DD-PBE0 on HSE06 geometries predicts that interstitial zinc in diamond cubic elemental silicon (Fd-3m) (charge +1, spin 1/2, about Td symmetry, nucleus: Si with 4 Si at 2.35 to 2.36 Å, 4.83 Å from the atom with the most spin, mean of 4 alike) (remark: probably depends on the cell's size) has a net spin on the atom (in its Voronoi cell) of 0.043 electrons.